First-principles data

triclinic La2Si2O7 [P1, No. 1], Cl substituting for O, 1a site (0.64, 0.04, 0.01), most favorable growth conditions for the defect
functional: r²SCAN with HSE06 band edges
remark: further charges may be stable
formation energy with Fermi level in mid gap: 1.54 eV

monoclinic Sn2P2S6 [C2/m, No. 12]
functional: r²SCAN+rVV10
formation energy: -0.35 eV per atom

cubic Bi3Al5O12 [Ia-3d, No. 230], Cr substituting for Al, crystallographic site 24d, x/a = 0.38, y/b = 0, z/c = 0.25
functional: r²SCAN with HSE06 band edges
remark: further charges may be stable
emission width at 300 K (hole capture at charge 0): 0.75 eV

rhombohedral MgVO2 [R-3m, No. 166], (10-110) face, terminated by O over MgV
functional: r²SCAN+U
surface energy: 2.07 J/m²

orthorhombic Dy2ZrS5 [Pnma, No. 62], (001) face, terminated by S over 3 S, from the bulk band edges
functional: hybrid DFT (HSE06)
remark: 4f levels left out
ionization energy: 6.62 eV

cubic La6Mg23C [Fm-3m, No. 225], (110) face, terminated by La2Mg11C over 2 Mg and, on the other side, terminated by 2 Mg over 2 La
functional: DFT (r2SCAN)
mean surface energy: 0.87 J/m²
mean tensile surface stress averaged over directions: 0.4 N/m

monoclinic Ti2NbC2 [C2/c, No. 15], (10-1) face, terminated by Ti2NbC2 over Ti2NbC2
functional: DFT (r2SCAN)
work function: 3.84 eV

YMoN3 [C2/c], (010) surface, ending in 2 N over Y, from the bulk band edges
functional: hybrid DFT (HSE06)
ionization energy: 6.67 eV